| compound | space group | functional | remark | ω_max(Γ) [cm-1] |
|---|---|---|---|---|
| SnPd2Sc | P63/mmc, #194 | PET-MAD-S 1.6 (machine-learned potential) | without LO-TO splitting | 212 |